Calculated properties

compound; space group; method; result
strontium zinc antimonide Sr2ZnSb2; No. 72; r2SCAN+rVV10; "hole mass (along b) 0.36 m_e; hole mass (along a) 0.52 m_e; hole mass (along c) 0.60 m_e"
NaCaGeBr5; No. 15; r2SCAN+rVV10; "hole mass (at 9° from the normal to the bc plane) 0.46 m_e; hole mass (at 9° from c) 3.6 m_e; hole mass (along b) 9.5 m_e"
SnSb4Se7; No. 11; r2SCAN+rVV10; "hole mass (at 12° from the normal to the bc plane) 0.29 m_e; hole mass (along b) 0.37 m_e; hole mass (at 12° from c) 0.77 m_e"
cesium strontium zinc chloride CsSrZnCl5; No. 15; r2SCAN+rVV10; "hole mass (at 14° from the normal to the bc plane) 3.9 m_e; hole mass (at 14° from c) 7.2 m_e; hole mass (along b) 7.8 m_e"
rubidium zinc bromide Rb2ZnBr4; No. 62; r2SCAN+rVV10; "hole mass (along b) 0.45 m_e; hole mass (along a) 8.0 m_e; hole mass (along c) 9.0 m_e"
cadmium titanium oxide CdTiO3; No. 26; DFT (r2SCAN); "hole mass (along b) 2.4 m_e; hole mass (along c) 3.9 m_e; hole mass (along a) 4.5 m_e"
bismuth iron aluminum oxide Bi4FeAl7O18; No. 3; r2SCAN+U; hole mass (along b) 16 m_e
rubidium potassium hydride RbK3H4; No. 139; DFT (r2SCAN); "hole mass (in the ab plane) 1.6 m_e; hole mass (along c) 2.2 m_e"
neodymium cadmium chromium oxide NdCdCr2O8; No. 119; r2SCAN+U; "hole mass (in the ab plane) 22 m_e; hole mass (along c) 24 m_e"
Cs3Li2Br3Cl2; No. 139; r2SCAN+rVV10; hole mass (in the ab plane) 1.4 m_e
lithium iron chloride Li2FeCl4; No. 65; r2SCAN+U; "hole mass (along c) 7.4 m_e; hole mass (along a) 44 m_e"
Tl2ZrI5Cl; No. 107; r2SCAN+rVV10; "hole mass (in the ab plane) 0.91 m_e; hole mass (along c) 0.57 m_e"
lithium calcium gadolinium selenide LiCaGdSe3; No. 12; DFT (r2SCAN); "hole mass (at 10° from [101]) 0.34 m_e; hole mass (at 24° from c) 1.5 m_e; hole mass (along b) 3.8 m_e"
AsPSe4; No. 15; r2SCAN+rVV10; "hole mass (at 4° from a) 0.40 m_e; hole mass (along b) 0.79 m_e; hole mass (at 4° from the normal to the ab plane) 1.2 m_e"
CeTeO5; No. 15; DFT (r2SCAN); "hole mass (normal to the bc plane) 1.4 m_e; hole mass (along b) 2.5 m_e; hole mass (along c) 3.7 m_e"
Zn3AsI2Cl; No. 6; r2SCAN+rVV10; "hole mass (along b) 0.15 m_e; hole mass (along c) 1.6 m_e; hole mass (along a) 5.9 m_e"
Mg2SiO4; No. 164; DFT (r2SCAN); "hole mass (in the ab plane) 3.6 m_e; hole mass (along c) 8.2 m_e"
lithium cadmium molybdenum fluoride Li2CdMoF8; No. 12; r2SCAN+U; "hole mass (along b) 6.2 m_e; hole mass (along a) 12 m_e"
C12H4F6; No. 15; r2SCAN+rVV10; "hole mass (along c) 1.1 m_e; hole mass (along b) 36 m_e"
copper scandium telluride CuScTe2; No. 113; r2SCAN+rVV10; "hole mass (in the ab plane) 0.41 m_e; hole mass (along c) 0.32 m_e"
SrBiO(BO3); P21/c; DFT (r2SCAN); "hole mass (at 11° from c) 0.96 m_e; hole mass (at 11° from the normal to the bc plane) 6.8 m_e; hole mass (along b) 8.3 m_e"
rubidium thallium niobium bromide RbTlNbBr6; No. 15; r2SCAN+rVV10; "hole mass (along a) 2.2 m_e; hole mass (along b) 11 m_e; hole mass (along c) 33 m_e"
thallium cobalt bromide Tl2Co3Br8; No. 12; r2SCAN+U+rVV10; "hole mass (at 12° from [10−1]) 0.97 m_e; hole mass (along b) 2.0 m_e; hole mass (at 32° from the normal to the ab plane) 2.7 m_e"
Na3HoSc2Se6; C2/m; DFT (r2SCAN); "hole mass (along b) 0.46 m_e; hole mass (along a) 0.46 m_e; hole mass (normal to the ab plane) 4.2 m_e"